DFT results

Task: estimate the r2SCAN result for ZrAuGe2 (P4/mmm).
Answer: c-axis resistivity scaling figure of merit (ρ0λ) 12.25 10⁻¹⁶ Ω m²

Task: estimate the MGGAC result for CsO₄Rb₂V (I4̄2m, #121) (external pressure of 2.5 GPa).
Answer: computed band-gap energy 4.6 eV

Task: estimate the PBEsol result for AlGeNi (F4̄3m, #216).
Answer: electronic density of states near the Fermi level (within about 0.2 eV) 0.342 states/eV per atom and mean magnitude of the group velocity on the Fermi surface 8.937 10⁵ m/s

Task: estimate the SCAN+rVV10 result for Al₂CuIrW₂ (F222, #22).
Answer: electronic density of states near the Fermi level (within about 0.2 eV) 0.364 states/eV per atom